intermetallic Nb6CuPb (Pm-3, cubic)
functional: optPBE-vdW
remark: doubtful: it includes the strain energy of another functional's geometry
energy of mixing from Nb3Cu and Nb3Pb in the Pm-3n structure: 60.98 meV/atom